1. orthorhombic BaPt2Al [Pmmn]: DFT-r2SCAN G 25 GPa, tensile modulus 67 GPa
2. triclinic Zr15VO32 [P1]: r²SCAN+U E_f -3.74 eV atom⁻¹